## SnO (stannous oxide) [Cmce], started as Cmc21
LDA results
energy relative to the Cmce phase (form 1): 0.000 meV/atom